Calculated properties

Calculations on the (211) surface of YPt (Pm-3m) with r²SCAN+rVV10 yield an E_vac − E_F of 3.21 eV.